DFT results

We ran r2SCAN on Cu₃Pd₅ [I4mm] and found that its bulk modulus is 176 GPa.

We ran LDA on MgAg₇ [Fmmm] (remark: doubtful: it includes the strain energy of another functional's geometry) and found that its enthalpy of formation is -0.06 eV/atom.